Calculated properties

formula	functional	remark	adsorption energy at the step's foot, from the free atom (negative if bound) [eV]
a single Co adatom at a B step (with a triangular microfacet) of Au(111)	r²SCAN+rVV10	this method missed its lab check on metal adatoms	-3.887